Simulation summary

1. low-density non-crystalline InGaZnO4 (mass density 5.53 g/cm³), In atom (with a share of the trapped electrons; neighbours O at 2.10, 2.18, 2.34 and 2.35 Å; nearest metal In at 3.03 Å; 3.65 Å from the defect) at interstitial H (charge -1; as a hydroxyl; nearest metals Ga at 2.4 Å, In at 2.8 Å, In at 2.8 Å, Ga at 2.9 Å and Zn at 2.9 Å): LAK ΔSCF on r2SCAN geometries (remark: not checked against measurements; a learned potential made the glass; it may ionize in a larger cell; metals trap two of the electrons, and in HSE06 such forms are almost never as stable as charge +1; includes a lasting rearrangement of the glass; without the cell's charged background, about 0.2 eV higher per unit of positive charge) In 3d core-level binding energy shift relative to the In average in the defect-free film -0.39 eV